Simulation summary

According to DFT (r2SCAN), Ti5Nb4Ir (space group P4/mmm) (on the lattice of Ti5Mo4Ir) has a density of states within about 0.2 eV of the Fermi level of 1.319 states/eV per atom.